First-principles data

At the r2SCAN level, monoclinic rubidium molybdate shows a distance to the next valence band of 0.06 eV. According to r2SCAN, scandium oxysulfide (Fddd) has a distance to the next valence band of 0.00 eV. At the r²SCAN+rVV10 level, NbAg2RbBr8 (P-1) shows a distance to the next valence band of 0.65 eV. According to r²SCAN+rVV10, CeAgCsCl6 (P-31c) has a distance to the next valence band of 0.00 eV. According to r2SCAN, ordered CaSe0.5S0.5 (P4/mmm) has a distance to the next valence band of 0.00 eV. At the r2SCAN level, Rb2Li14Pb3O14 (Immm) shows a distance to the next valence band of 0.00 eV. According to r2SCAN, Pd4Ti3Sb4 (I-42m) has a distance to the next valence band of 0.00 eV. According to r²SCAN+rVV10, Pb2K2S3 (I2_13) has a distance to the next valence band of 0.19 eV. At the r2SCAN level, NbNa2RbO4 (I-42m) shows a distance to the next valence band of 0.00 eV. According to r²SCAN+rVV10, BiAgCs2 (Cmcm) has a distance to the next valence band of 0.09 eV. At the r²SCAN+rVV10 level, C8H6F8N4O8 (P21/c) shows a distance to the next valence band of 0.00 eV. According to r²SCAN+rVV10, Ba3HfS5 (I4/mcm) has a distance to the next valence band of 0.10 eV. At the r²SCAN+rVV10 level, Mg(ClO2)2·6H2O (P4_2/nmc) shows a distance to the next valence band of 0.00 eV. According to r²SCAN+rVV10, Rb3Cl2F (Immm) has a distance to the next valence band of 0.00 eV. At the r²SCAN+rVV10 level, C6H3ClN2O5 (P21) shows a distance to the next valence band of 0.10 eV. At the r²SCAN+rVV10 level, SbAsTe3 (Pnma) shows a distance to the next valence band of 0.15 eV.